1. BaMgZn₂Ga₂ (space group P3̄m1): DFT-LDA theoretical band gap 0.00 eV
2. CaNiAlSi₂ (space group I4̄m2): MACE-MPA-0 (machine-learned potential) volume 16.6 Å³ per atom
3. CaNi₂PtAl₂ (space group Cmmm): GGA-PBEsol longitudinal speed of sound in a polycrystal 5.595 km/s, transverse speed of sound in a polycrystal 3.222 km/s, elastic Debye temperature 427.3 K
4. CsAgCaTe2 (space group I-4m2): GGA-PBEsol hole mass (harmonic mean over directions) 0.605 m_e, shear modulus (Hill average) 10.31 GPa, Young's modulus (Hill average) 26.22 GPa, elastic constant C11 39.02 GPa, elastic constant C12 13.11 GPa
5. Ca4La2AlInO2 (space group I4/mmm): r²SCAN density of states within about 0.4 eV of the Fermi level 0.246 states/eV per atom, highest zone-centre vibration of the computed cell 323.1 cm⁻¹
6. Nb₄CN₃ (space group Fmm2): rev-vdW-DF2 (remark: doubtful: it includes the strain energy of another functional's geometry) energy of formation -1.08 eV per atom
7. TaNi₂Al₃ (space group P4/mmm): PET-OMat-S (machine-learned potential) energy of formation -0.53 eV per atom
8. Ti₃MnFe₂ (space group P4/mmm), external pressure of 4 GPa: MGGAC net moment 0.09 μB per atom
9. Ba₂SrCaTe₄ (space group P2/m): TASK hole mass (harmonic mean over directions) 0.464 m_e
10. Ba₂CaS₃ (space group P3̄m1): r²SCAN shear modulus (Hill average) 28.75 GPa, Young's modulus (Hill average) 72.10 GPa, elastic constant C11 81.75 GPa, elastic constant C12 28.27 GPa, elastic constant C13 34.27 GPa
11. TaIrSi (space group F4̄3m), -4.5% uniaxial deformation along [111]: MS2 theoretical smallest direct gap 1.185 eV
12. ordered Sn₀.₃₇₅Ge₀.₆₂₅ (space group I4̄2m): HSE energy of formation 0.28 eV per atom